{"compound": "orthorhombic copper chromium vanadium sulfide CuCr4VS8(110) surface", "space_group": "Pmma, no. 51", "method": "r2SCAN meta-GGA", "γ_surf [J/m2]": 0.7}